Calculated properties

- B2 AuZn, +2% (001) biaxial strain, out-of-plane dimension fixed: PET-MAD-S 1.6 (machine-learned potential) lowest q = 0 optical phonon frequency ν_opt (minus sign if imaginary) 111.7 cm⁻¹
- HfZrO4 [P-4m2], at 8 GPa: PBEsol lowest q = 0 optical phonon frequency ν_opt (minus sign if imaginary) 128.5 cm⁻¹
- rhombohedral ordered Sc0.5In0.5N [R-3m], -3.6% (0001) biaxial strain, out-of-plane dimension fixed: PET-OMat-S (machine-learned potential) lowest q = 0 optical phonon frequency ν_opt (minus sign if imaginary) 152.2 cm⁻¹
- CaGaSnH [P3m1]: PBE lowest q = 0 optical phonon frequency ν_opt (minus sign if imaginary) 118.1 cm⁻¹